DFT results

single tungsten adatom at the B-type step edge, with its triangular microfacet, on iridium (111)
functional: r2SCAN+rVV10
remark: this method missed its lab check on metal adatoms; the program warned about an electronic state; one such structure, met by chance
adsorption energy from the isolated gas-phase atom, surface-incorporated or rearranged configuration: -8.123 eV

a single W adatom on Cu(100) with Ga in a quarter of its top layer
functional: r2SCAN+rVV10
remark: this method missed its lab check on metal adatoms; functionals disagree on its spin; the added element's arrangement is assumed; one such structure, met by chance
adsorption energy from the isolated gas-phase atom, surface-incorporated or rearranged configuration: -4.992 eV